* Ba2Y2Bi2S (space group I4/mmm), (1 0 0)-oriented surface, 5.2 Å film: HSE12s N(E) within ~0.2 eV of EF 1.226 states/eV per atom
* Ni4Cu5 (space group I4/mmm), (1 0 1)-oriented surface, 9.5 Å film: r²SCAN N(E) within ~0.2 eV of EF 0.763 states/eV per atom, spin polarization near the Fermi level -52.54 %, maximum site-projected spin moment 0.755 μ_B
* Sr4Mg3Zn2 (space group C2/m): SG4 (remark: doubtful: it includes the strain energy of another functional's geometry) E_f -0.1 eV atom⁻¹
* Cu2SnTe3 (space group Cm), substitutional Ag impurity at the Cu site, 1 in 10: HSE06 N(E) within ~0.4 eV of EF 0.063 states/eV per atom